According to rVV10, an In_Pt center (next to 5 Se and 1 Te) in ordered PtSe1.5Te0.5 (#12) (substitution level 1/12) has a density of states N(E) averaged over approximately E_F ± 0.4 eV of 0.294 states/eV per atom.

According to hybrid DFT (HSE06), a neutral Ni vacancy in TiCo2NiSi2 (P21/m) (24-atom cell) has a density of states N(E) averaged over approximately E_F ± 0.4 eV of 0.333 states/eV per atom.

At the hybrid DFT (HSE06) level, RhIrW2 (#139) shows a density of states N(E) averaged over approximately E_F ± 0.4 eV of 0.358 states/eV per atom.

According to vdW-DF-cx, CoZrC (#189) has a density of states N(E) averaged over approximately E_F ± 0.4 eV of 0.586 states/eV per atom, a DOS spin polarization near E_F of -1.77 % and a maximum local spin moment of 0.734 μ_B.

At the r2SCAN+SOC level, a Sn_Ga center in GaPd5Y (#123) (substitution level 1/4) shows a density of states N(E) averaged over approximately E_F ± 0.4 eV of 0.313 states/eV per atom.

At the DFT-PBEsol level, Cu substituting for Co in MgLaCoAl2 (P4/mmm) (1 in 8) shows a density of states N(E) averaged over approximately E_F ± 0.4 eV of 0.445 states/eV per atom.

According to BEEF-vdW, Rh4PtV3 (#38) has a density of states N(E) averaged over approximately E_F ± 0.4 eV of 1.073 states/eV per atom.

At the DFT-PBEsol level, CuRhMg2Ba4 (#187) shows a density of states N(E) averaged over approximately E_F ± 0.4 eV of 0.873 states/eV per atom.